compound  space group  functional  phonon-limited current spin polarization P, maximized over direction [%]  abs(mean current spin polarization), e–ph scattering only [%]  e-ph-limited resistivity at room temperature, minimised over current direction [uOhm cm]
hexagonal Ge6HoMn6  P6/mmm, #191  GGA-PBEsol  0.00  0.00  63.34
orthorhombic B4Fe2Mn  Immm, #71  GGA-PBEsol  0.00  0.00  61.09